| Crystal | Symmetry | Functional | Result |
|---|---|---|---|
| Fe2NiGa | I4/mmm | r²SCAN | interband imaginary permittivity ε″ at 3 eV 10; interband imaginary permittivity ε″ at 5 eV 6.7 |
| Ti7TaN8 | Fm-3m | r²SCAN | electron occupation of the 3d subshell per titanium atom 2.5; occupied Ti 3d band center relative to the Fermi level -4.04 eV; electron occupation of the 5d subshell per tantalum atom 3.1; occupied Ta 5d band center relative to the Fermi level -5.12 eV; electron occupation of the 2p subshell per nitrogen atom 4.2; occupied N 2p band center relative to the Fermi level -5.77 eV |
| BiCo2F9 | C2 | r2SCAN+U | second-order elastic constant C46 13.0 GPa |
| Sr4Au | Pm-3m | r²SCAN | mean ε2 over 800–2500 nm (interband only, no Drude term) 30 |
| Pd4Au3Bi2 | C2/m | r²SCAN | resistivity × MFP, worst axis 20.7 ×10⁻¹⁶ Ω m² |
| NbWB | Cmcm | r²SCAN | NN B–B separation 1.89 angstrom; shortest Nb–B bond length 2.40 angstrom; shortest W–B bond length 2.48 angstrom |
| BaPd2Sb2 | I4/mmm | r2SCAN+rVV10 | L* (CIELAB colour) 75; CIE a* -4; CIE 1976 b* coordinate 6; CIE 1976 a,b chroma 8 |
| TiV5Mo4 | P4/mmm | r²SCAN | DOS at EF 0.89 per eV per atom |